{"formula": "K2Hg2SO3Cl4", "sg": "P21/m", "case": "neutral S-on-Hg antisite (next to 2 Cl), 24-atom cell", "xc": "PBEsol+SOC", "remark": "doubtful: the moment doesn't fit the electron count, so bands are partly filled on this k-mesh", "net spin magnetic moment per cell [μ_B]": 1.497, "maximum spin magnetic moment on a single atom [μ_B]": 0.605, "largest single-atom μ_orb (magnitude) [μ_B]": 0.005}
{"formula": "rhombohedral Cl6In2ScTl", "sg": "No. 146", "case": "Mg substituting for Tl, substitution level 1/4", "xc": "LDA", "net spin magnetic moment per cell [μ_B]": 1, "maximum spin magnetic moment on a single atom [μ_B]": 0.375}
{"formula": "monoclinic Ba2O2S2Si", "sg": "No. 11", "case": "As substituting for S (5-fold site), substitution level 1/8", "xc": "PBEsol+D3(BJ)", "net spin magnetic moment per cell [μ_B]": 1, "maximum spin magnetic moment on a single atom [μ_B]": 0.702}
{"formula": "tetragonal AgInS2", "case": "Zr substituting for In, substitution level 1/8", "xc": "r2SCAN", "remark": "doubtful: the moment doesn't fit the electron count, so bands are partly filled on this k-mesh", "net spin magnetic moment per cell [μ_B]": 0.778, "maximum spin magnetic moment on a single atom [μ_B]": 0.343}
{"formula": "monoclinic ordered In0.25Al0.75N", "sg": "No. 6", "case": "C substituting for N (site 2 of 8), substitution level 1/16", "xc": "r2SCAN", "net spin magnetic moment per cell [μ_B]": 1, "maximum spin magnetic moment on a single atom [μ_B]": 0.450}
{"formula": "Y3VO7", "sg": "C2221", "case": "neutral Y vacancy (6-fold site), 44-atom cell", "xc": "PBEsol", "net spin magnetic moment per cell [μ_B]": 2.9, "maximum spin magnetic moment on a single atom [μ_B]": 0.370}
{"formula": "trigonal AlAs6In5", "sg": "No. 157", "case": "neutral As vacancy defect (site 3 of 3), 36-atom host supercell", "xc": "PBEsol", "remark": "doubtful", "net spin magnetic moment per cell [μ_B]": 0.213, "maximum spin magnetic moment on a single atom [μ_B]": 0.015}
{"formula": "hexagonal Br3FrMn", "sg": "No. 194", "case": "neutral Br vacancy defect, 30-atom host supercell", "xc": "r2SCAN", "remark": "not the ground state", "net spin magnetic moment per cell [μ_B]": 29, "maximum spin magnetic moment on a single atom [μ_B]": 4.496}
{"formula": "orthorhombic Ba4MnO8Ta", "sg": "No. 65", "case": "neutral O vacancy defect (next to 1 Mn and 1 Ta), 28-atom host supercell", "xc": "r2SCAN", "net spin magnetic moment per cell [μ_B]": 8, "maximum spin magnetic moment on a single atom [μ_B]": 4.239}
{"formula": "Mg2SiO4", "sg": "P-3m1", "case": "Cu substituting for Si, 1 in 6", "xc": "vdW-DF", "net spin magnetic moment per cell [μ_B]": 3, "maximum spin magnetic moment on a single atom [μ_B]": 0.957}
{"formula": "rhombohedral ordered Sc0.4Ga0.2Al0.4N", "sg": "No. 160", "case": "neutral Sc vacancy defect (site 2 of 2), 40-atom host supercell", "xc": "r²SCAN+D3(BJ)", "remark": "doubtful: the moment doesn't fit the electron count, so bands are partly filled on this k-mesh", "net spin magnetic moment per cell [μ_B]": 2.218, "maximum spin magnetic moment on a single atom [μ_B]": 0.327}
{"formula": "monoclinic LaTaO4", "sg": "P21/c", "case": "C substituting for O (site 3 of 4), 6.25% C", "xc": "PBEsol+SOC", "net spin magnetic moment per cell [μ_B]": 1.997, "maximum spin magnetic moment on a single atom [μ_B]": 0.662, "largest single-atom μ_orb (magnitude) [μ_B]": 0.003}
{"formula": "monoclinic ordered AlSCl0.5Br0.5", "sg": "No. 8", "case": "neutral Br vacancy defect, 36-atom host supercell", "xc": "rVV10", "net spin magnetic moment per cell [μ_B]": 1, "maximum spin magnetic moment on a single atom [μ_B]": 0.281}
{"formula": "LuSi2NbO8", "sg": "I-4", "case": "Al substituting for Si (site 2 of 2), 1 in 8", "xc": "r2SCAN", "net spin magnetic moment per cell [μ_B]": 1, "maximum spin magnetic moment on a single atom [μ_B]": 0.080}
{"formula": "monoclinic Eu2S4Si", "sg": "No. 11", "case": "neutral Eu vacancy defect (site 1 of 2), 28-atom host supercell", "xc": "r2SCAN", "net spin magnetic moment per cell [μ_B]": 47, "maximum spin magnetic moment on a single atom [μ_B]": 6.744}
{"formula": "trigonal ordered In0.25Ga0.75Se0.5S0.5", "sg": "No. 164", "case": "Ge substituting for Ga (next to 1 Ga and 3 Se), substitution level 1/18", "xc": "r²SCAN+rVV10", "remark": "doubtful", "net spin magnetic moment per cell [μ_B]": 0.250, "maximum spin magnetic moment on a single atom [μ_B]": 0.044}